Calculations on N2H4 on the TiN(111) surface with a full monolayer of O substituting for the next N layer (adsorbed as the whole molecule, 1.08 per square nanometre) with r2SCAN+rVV10 (remark: an idealized termination) yield a net Bader charge of the adsorbate of 0.22 e and a ΔWF on adsorption of -0.98 eV.

Calculations on baddeleyite-type ZrO2 (P21/c) containing compensating V_O on 1.56% of the O sublattice and 6.25% La (cation basis) that fills in turn neighboring cation planes whose normal is the polar phase's b axis (Zr30La2O63 cell at its equilibrium lattice parameters) with DFT-HSE06 (remark: not checked against measurements) yield a calculated bandgap energy (counting any defect levels) of 5.13 eV.

Calculations on an O atom (bonded to 3 In; 3.18 Å from the defect) at an O vacancy (charge +2; the missing O was bonded to 3 In and 1 Zn; nearest metals Zn at 2.1 Å, In at 2.4 Å, In at 2.7 Å, In at 2.8 Å and Ga at 3.2 Å) in amorphous oxide with a metal composition of In:Ga:Zn = 4:1:1 with DFT-r2SCAN (remark: not checked against measurements; a learned potential made the glass; includes a lasting rearrangement of the glass; without the cell's charged background, about 0.2 eV higher per unit of positive charge; with the core hole its sign may differ) yield an O 1s BE shift (initial state only) vs. mean O BE of the defect-free film of -0.26 eV and an O 1s binding energy shift in the initial-state approximation, relative to the same atom without the defect of -0.05 eV.

Calculations on a free-standing 1.12 nm thick (111) film of CoSi2 in Fm-3m (11 atomic layers, both faces Si-terminated and cut 1.53 Å above the next Si layer, 300 K, current along [10-1]) with PBEsol on rescaled r2SCAN geometries (remark: not checked against measurements) yield a width-normalized ballistic conductance of 10.8 G₀/nm, a ballistic conductance per unit cross-sectional area of 0.742 ×10¹⁵ S/m², a Sharvin conductance per unit area relative to the bulk value of 0.923 and a conductivity ratio σ/σ_bulk assuming equal, constant relaxation times of 0.621.

Calculations on an O atom (bonded to 2 In, 1 Ga and 1 Zn; 3.74 Å from the defect) at an O vacancy holding one H (charge -1; as H on metal; the missing O was bonded to 1 In, 1 Ga and 2 Zn; nearest metals Zn at 1.7 Å, Zn at 1.8 Å, Ga at 1.8 Å, In at 2.6 Å and Zn at 3.3 Å) in amorphous InGaZnO4 (cooled at 270 K/ps) with DFT-r2SCAN (remark: not checked against measurements; a learned potential made the glass; it may ionize in a larger cell; metals trap two of the electrons, and in HSE06 such forms are almost never as stable as charge +1; without the cell's charged background, about 0.2 eV higher per unit of positive charge; with the core hole its sign may differ) yield an O 1s BE shift (initial state only) vs. mean O BE of the defect-free film of 0.11 eV and an O 1s binding energy shift in the initial-state approximation, relative to the same atom without the defect of 0.06 eV.

Calculations on the gas-phase dissociation VO(OiPr) → VO + OiPr with r2SCAN-D4//ωB97X-D3(BJ) (remark: not checked against measurements) yield a bond strength (BDE, 0 K) of 3.78 eV.

Calculations on Si-site Nb (Nb_{Si}) in β-Si3N4 (charge +1, atom: Si with 4 N at 1.72 to 1.75 Å, 3.0 Å from the defect) with PBEsol ΔSCF on r2SCAN geometries (remark: such values missed their lab check; the frozen core may make Si's shifts 10 to 20% too large) yield a change in silicon 2p binding energy from its perfect-crystal value of 0.55 eV.

Calculations on a surface O atom (bonded to H and 2 Zn; accepting an H bond from O; 0.1 Å above the adsorbate-free surface's top heavy atom) beside the adsorbed product of the step O-H* + Hf(NMe2)4 → O-Hf(NMe2)3* + HNMe2 on hydroxylated w-ZnO(0001) with a bridging OH coverage of 5.6 nm⁻² (adsorbed at an areal density of 0.92/nm²) with PBEsol ΔSCF on r2SCAN+rVV10 geometries (remark: its lab check passed, but had no case like this; the slab has an unscreened polarization field; the slab's own field lowers the top's lines by roughly 0.2 eV against the substrate's; the product may have lower forms) yield an O 1s core ionization energy (relative to the vacuum level of the surface with no adsorbate, calibrated using one experimental peak) of 534.76 eV and an O 1s core-level shift with respect to the substrate line of 1.24 eV.